Within r²SCAN, CoIn2SnBi (P3m1) is found to have a lowest optical phonon at the zone centre (negative if imaginary) of 51.66 cm⁻¹.
Within HSE06, NiBi2 (C2/m) (under 1.5 GPa) is found to have a lowest optical phonon at the zone centre (negative if imaginary) of 56.19 cm⁻¹.